According to optB88-vdW//r2SCAN+rVV10, the reaction MoO2Cl2 → MoO2Cl* + Cl* at a full inhibitor layer of 1,3-dimethylimidazol-2-ylidene (bound by IMe → C5H7N2* + ½ H2; 2.6 per nm²), less one molecule per cell, on bare Mo(110) (1.54 nm² cell) (remark: not checked against measurements; its electronic state is in doubt) has a reaction energy with the products still adsorbed, referenced to the separated reactants of -4.24 eV.
At the ωB97M-V//r2SCAN+rVV10 level, (benzene)(1,3-cyclohexadiene)ruthenium adsorbed on a full inhibitor layer of (dimethylamino)trimethylsilane (bound by SiMe3(NMe2) + H* → SiC3H9* + C2H7N; 2.8 per nm²), less one molecule per cell, on amorphous SiO₂ with 4.1 OH/nm² (1.45 nm² surface unit cell) (remark: not checked against measurements; one patch of a glass that a learned potential made; the slab has a lower form) shows a ΔE_ads for the molecularly adsorbed state (negative = stable) of -0.82 eV.
According to GGA-PBEsol, w-GaN:Dy with Dy at 16.7% of cation sites (zero stress, one Ga₄₀Dy₈N₄₈ special quasirandom structure (SQS)) (remark: not checked against measurements) has a k_t² of 4.7 %.
At the rev-vdW-DF2//r2SCAN+rVV10 level, the reaction GaI3* → Ga vacancy + GaI3(g) at a top Ga atom (originally bonded to 3 F and 2 O) on fluorinated (010)-oriented beta-phase Ga₂O₃, fluorine areal density 11.6×10¹⁴ cm⁻² (surface unit cell of 1.37 nm²) (remark: not checked against measurements; a state may be metastable; the surface is metastable, as it has a lower form) shows a desorption energy of the etching product of 3.05 eV.